{"compound": "bimolecular gas-phase exchange Al(CH3)2Cl + Si2H6 → AlH(CH3)Cl + CH3SiH2SiH3", "method": "ωB97X-D3(BJ)", "entropy of activation at 298 K with respect to the free reactants (singlet channel, 1 bar standard state) [J/(mol K)]": -184.4, "ZPVE term in the enthalpy barrier for the singlet channel with respect to infinitely separated reactants [kJ/mol]": 11.3}
{"compound": "bimolecular gas-phase exchange Nb(CH3O)5 + Si2H6 → NbH(CH3O)4 + CH3OSiH2SiH3", "method": "ωB97X-D3(BJ)", "entropy of activation at 298 K with respect to the free reactants (singlet channel, 1 bar standard state) [J/(mol K)]": -194.3, "ZPVE term in the enthalpy barrier for the singlet channel with respect to infinitely separated reactants [kJ/mol]": 9.8}
{"compound": "the gas-phase reaction WCl5 + Si(OOH)(OSiH3)3 → W(OOSi(OSiH3)3)Cl4 + HCl", "system": "second reactant: a molecular model of a hydroperoxide; surface modeled: silica", "method": "ωB97X-D3(BJ)", "entropy of activation at 298 K and 1 bar (doublet pathway, from separated reactants) [J/(mol K)]": -197.5, "ZPE contribution to ΔH‡ relative to the separated reactants on the doublet surface [kJ/mol]": -11.0}
{"compound": "the gas-phase reaction H2O + SiF(OSiH3)3 → HF + Si(OH)(OSiH3)3", "system": "second reactant: a molecular model of a fluoride; surface modeled: silica", "method": "ωB97X-D3(BJ)", "entropy of activation at 298 K with respect to the free reactants (singlet channel, 1 bar standard state) [J/(mol K)]": -171.9, "ZPVE term in the enthalpy barrier for the singlet channel with respect to infinitely separated reactants [kJ/mol]": 6.3}
{"compound": "bimolecular gas-phase exchange HfI4 + Si2H6 → HfHI3 + SiH3SiH2I", "method": "ωB97X-D3(BJ)", "entropy of activation at 298 K with respect to the free reactants (singlet channel, 1 bar standard state) [J/(mol K)]": -159.4, "ZPVE term in the enthalpy barrier for the singlet channel with respect to infinitely separated reactants [kJ/mol]": 6.5}
{"compound": "the gas-phase oxidative addition Pt(acac)2 + HCl → PtH(acac)2Cl", "system": "acac: acetylacetonate", "method": "ωB97X-D3(BJ)", "entropy of activation at 298 K with respect to the free reactants (singlet channel, 1 bar standard state) [J/(mol K)]": -131.0, "ZPVE term in the enthalpy barrier for the singlet channel with respect to infinitely separated reactants [kJ/mol]": 4.3}
{"compound": "gas-phase reaction of CuCl with SiH3 to give atomic copper and SiH3Cl", "method": "ωB97X-D3(BJ)", "entropy of activation at 298 K and 1 bar (doublet pathway, from separated reactants) [J/(mol K)]": -129.4, "ZPE contribution to ΔH‡ relative to the separated reactants on the doublet surface [kJ/mol]": 8.7}
{"compound": "the gas-phase addition Nb((CH3)3CN)(N(CH3)2)3 + SiH4 → NbH(SiH3NC(CH3)3)(N(CH3)2)3", "method": "ωB97X-D3(BJ)", "entropy of activation at 298 K with respect to the free reactants (singlet channel, 1 bar standard state) [J/(mol K)]": -168.9, "ZPVE term in the enthalpy barrier for the singlet channel with respect to infinitely separated reactants [kJ/mol]": 11.8}
{"compound": "addition channel of the gas-phase MoO2I2 + HI reaction leading to MoO(OH)I3", "method": "ωB97X-D3(BJ)", "entropy of activation at 298 K with respect to the free reactants (singlet channel, 1 bar standard state) [J/(mol K)]": -149.5, "ZPVE term in the enthalpy barrier for the singlet channel with respect to infinitely separated reactants [kJ/mol]": -0.9}
{"compound": "the gas-phase ligand exchange SiH2Cl2 + Al(CH3)3 → SiH2ClCH3 + Al(CH3)2Cl", "method": "ωB97X-D3(BJ)", "entropy of activation at 298 K with respect to the free reactants (singlet channel, 1 bar standard state) [J/(mol K)]": -186.8, "ZPVE term in the enthalpy barrier for the singlet channel with respect to infinitely separated reactants [kJ/mol]": 9.3}
{"compound": "the gas-phase addition MoO2Br2 + HI → MoO(OH)Br2I", "method": "ωB97X-D3(BJ)", "entropy of activation at 298 K with respect to the free reactants (singlet channel, 1 bar standard state) [J/(mol K)]": -148.5, "ZPVE term in the enthalpy barrier for the singlet channel with respect to infinitely separated reactants [kJ/mol]": -0.4}
{"compound": "homogeneous gas reaction in which NiCl2 oxidatively adds H2O to afford NiH(OH)Cl2", "method": "ωB97X-D3(BJ)", "entropy of activation along the spin-triplet route from free reactants at 298 K (1 bar standard state) [J/(mol K)]": -107.1, "zero-point correction to the triplet barrier height measured from the separated reactants [kJ/mol]": -8.4}
{"compound": "SiHCl3 + H2O2 → SiCl3OOH + H2 (gas-phase protonolysis)", "method": "ωB97X-D3(BJ)", "entropy of activation at 298 K with respect to the free reactants (singlet channel, 1 bar standard state) [J/(mol K)]": -161.0, "ZPVE term in the enthalpy barrier for the singlet channel with respect to infinitely separated reactants [kJ/mol]": -7.2}
{"compound": "addition channel of the gas-phase MoO2I2 + H2 reaction leading to Mo(OH)2I2", "method": "ωB97X-D3(BJ)", "entropy of activation at 298 K with respect to the free reactants (singlet channel, 1 bar standard state) [J/(mol K)]": -126.7, "ZPVE term in the enthalpy barrier for the singlet channel with respect to infinitely separated reactants [kJ/mol]": 7.4}
{"compound": "gas-phase reaction MoOF4 + B(OH)(OSiH3)2 → MoO(OB(OSiH3)2)F3 + HF", "system": "second reactant: a molecular model of boron's hydroxyl; surface modeled: silica", "method": "ωB97X-D3(BJ)", "entropy of activation at 298 K with respect to the free reactants (singlet channel, 1 bar standard state) [J/(mol K)]": -164.8, "ZPVE term in the enthalpy barrier for the singlet channel with respect to infinitely separated reactants [kJ/mol]": -7.6}
{"compound": "gas-phase ligand-exchange reaction PtCl2(CO)2 + SiH3N(CH3)2 → Pt(N(CH3)2)Cl(CO)2 + SiH3Cl", "method": "ωB97X-D3(BJ)", "entropy of activation at 298 K with respect to the free reactants (singlet channel, 1 bar standard state) [J/(mol K)]": -210.1, "ZPVE term in the enthalpy barrier for the singlet channel with respect to infinitely separated reactants [kJ/mol]": 10.0}